Computed values

| Crystal | Symmetry | Theory | c33 [GPa] | c44 [GPa] | c66 [GPa] |
|---|---|---|---|---|---|
| triclinic WCuO4 | P-1, triclinic | r2SCAN+rVV10 | 208 | 80.4 | 78.4 |